Cs2Rb3CuSb2 (R3m, #160) by revM06 (remark: doubtful: it includes the strain energy of another functional's geometry) → ΔE_mix vs. R-3m Cs5CuSb2 and R-3m Rb5CuSb2 -17.29 meV/atom